Computed values

GaAl₂In₂P₄As (Imm2, orthorhombic) by DFT (PBEsol) (remark: doubtful) -> electron effective mass 0.38 m₀
MgGeSe₂ (P3̄m1, trigonal) by DFT (PBEsol) -> electron effective mass 0.15 m₀
Hf₄SnO₉ (C2, monoclinic) by DFT (r2SCAN) -> electron effective mass 1.70 m₀
gallium orthoniobate (GaNbO₄) (F4̄3m, cubic) by DFT (PBEsol) (remark: doubtful) -> electron effective mass 0.89 m₀
In3NbS4 (I-43m) by AM05 (remark: doubtful) -> electron effective mass 0.82 m₀
Lu₄S₃O₄ (Amm2, orthorhombic) by optB88-vdW -> electron effective mass 0.33 m₀
HgPbK₂Cl₆ (R3, rhombohedral) by hybrid DFT (HSE06) -> electron effective mass 0.46 m₀
Ga2TeSH2 (P1) by rVV10 -> electron effective mass 0.28 m₀
HgCdZnMgSe₄ (I4̄, tetragonal) by LAK -> electron effective mass 0.14 m₀
Pb₆S₂Te₃Se (Cm, monoclinic) by DFT (r2SCAN) (remark: doubtful) -> electron effective mass 0.18 m₀
Sc2InAl2N5 (R3m) by DFT (r2SCAN) -> electron effective mass 0.52 m₀
LuYLi₂S₄ (I4̄m2, tetragonal) by LDA (VWN) -> electron effective mass 0.36 m₀
Mg2CdZn2O5 (R3m) by hybrid DFT (HSE06) -> electron effective mass 0.32 m₀
Al₂CuAgTe₄ (I4̄2m, tetragonal) by SCAN -> electron effective mass 0.12 m₀
Mo₂W₂Se₅Te₃ (P3m1, trigonal) by rVV10 -> electron effective mass 0.80 m₀
Mg₆NPAs₂ (Fm3̄m, cubic) by DFT (r2SCAN) -> electron effective mass 0.10 m₀
Pb₃SnCaS₅ (Imm2, orthorhombic) by r2SCAN+rVV10 -> electron effective mass 0.27 m₀
Ga₂AgNaTe₄ (I4̄, tetragonal) by DFT (r2SCAN) -> electron effective mass 0.14 m₀
BiCu₂CsCl₆ (R3̄, rhombohedral) by DFT (r2SCAN) -> electron effective mass 0.76 m₀
Zn₃BeSe₂STe (Cm, monoclinic) by DFT (PBEsol) -> electron effective mass 0.17 m₀
Sr₃PCl₃ (Pm3̄m, cubic) by GLLB-SC -> electron effective mass 0.51 m₀
IrAgS₂ (P3̄m1, trigonal) by r2SCAN+D3(BJ)-ATM -> electron effective mass 0.28 m₀
Sr₂BaO₃ (Immm, orthorhombic) by MS1 -> electron effective mass 0.63 m₀
Hg2TiSe2S2 (Fmm2) by DFT (r2SCAN) -> electron effective mass 0.41 m₀
NbSrSbO₆ (P312, trigonal) by DFT (PBEsol) -> electron effective mass 0.63 m₀
ordered Mg₀.₈Zn₀.₂Se (I4/m, tetragonal) by DFT (PBEsol) -> electron effective mass 0.30 m₀
PNO₂F₆ (Cmmm, orthorhombic) by PBEsol+D3 (remark: doubtful: it relaxed to a cell whose proportions differ from the given one's by over 8%) -> electron effective mass 8.89 m₀
Cs2HSeI (P21/m) by DFT (PBEsol) -> electron effective mass 0.35 m₀
chalcopyrite-type LiPN₂ by DFT (LDA) -> electron effective mass 0.43 m₀
Mg₅CaP₄ (P3̄m1, trigonal) by DFT (r2SCAN) -> electron effective mass 0.46 m₀
Ra2YAsO6 (Fm-3m) by DFT (PBEsol) (remark: doubtful) -> electron effective mass 0.40 m₀
LiZrPdIn (F-43m) by WC -> electron effective mass 0.85 m₀